| Compound | Symmetry | Case | Functional | Magnetic moment [μB per atom] |
|---|---|---|---|---|
| AgFeO2 | Cmcm | - | GGA-PBE | 0.00 |
| MnFeNi2P2 | Pmn2_1 | ε_biax = -1% in the (001) plane | GGA-PBEsol | 0.46 |